Sb₂TaNbC₄ (space group P3m1), 1/1 SL; r²SCAN+D3(BJ); computed E_gap: 0.00 eV